Simulation summary

[r²SCAN + SOC] Cs₂UO₄ (cesium uranate) (I4/mmm): undoped carriers of each sign (900 K) = 5.1e+16 per cm³